First-principles data

r2SCAN+rVV10 predicts that LaAuO [P4/nmm] has a formation enthalpy of -2.4 eV/atom. DFT (PBE) predicts that GaCrSe3 [Fddd] has a calculated density of 5.36 g cm⁻³, a decomposition energy ΔEd (compound minus competing phases) of 63 meV atom⁻¹ and a cohesive energy per atom of 3.44 eV/atom. DFT (r2SCAN) predicts that TiRuF6 [R-3] has a calculated density of 4.17 g cm⁻³, a decomposition energy ΔEd (compound minus competing phases) of 66 meV atom⁻¹ and a cohesive energy per atom of 4.85 eV/atom. DFT (PBE) gives La3MnI3 [P21/m] a formation enthalpy of -0.9 eV/atom. r2SCAN+rVV10 gives CsTbSiS4 [P212121] a calculated density of 4.02 g cm⁻³ and a decomposition energy ΔEd (compound minus competing phases) of -46 meV atom⁻¹. In the lab, CsTbSiS4 (orthorhombic) shows a density of 3.966 g/cm³ (X-ray density). DFT (r2SCAN) predicts that Cu4Ga [I4/m] has an incompressibility of 152 GPa. DFT (r2SCAN) predicts that NiPdGe2 [Pmn21] has a calculated density of 8.71 g cm⁻³, a decomposition energy ΔEd (compound minus competing phases) of 45 meV atom⁻¹, a cohesive energy per atom of 4.42 eV/atom and a total density of states (TDOS) at EF of 0.28 per eV per atom. DFT (r2SCAN) predicts that GdAu2 [Fddd] has a magnetic moment per atom of 2.5 Bohr magnetons per atom. DFT (r2SCAN) predicts that Be2MnO3 [Cc] has a mean atomic volume of 8 A^3/atom. DFT (r2SCAN) predicts that Ir3GaSnS2 [R-3m] has a formation enthalpy of -0.3 eV/atom. r2SCAN+U gives CsNiF4 [P4/n] a mean atomic volume of 16 A^3/atom. DFT (r2SCAN) predicts that lead hafnium oxide [C2/m] has a calculated density of 9.92 g cm⁻³ and a cohesive energy per atom of 6.24 eV/atom. DFT (r2SCAN) gives CaLaNiSi2 [C2/m] a magnetic moment per atom of 0.0 Bohr magnetons per atom. DFT (r2SCAN) predicts that Mn2CoH5 [I4mm] has a magnetic moment per atom of 0.0 Bohr magnetons per atom. hybrid DFT (HSE06) predicts that Tl2CO3·H2O [C2] has a theoretical minimum direct energy gap of 4.12 eV. DFT (r2SCAN) predicts that caesium lead bromide [Cmcm] has a magnetic moment per atom of 0.0 Bohr magnetons per atom.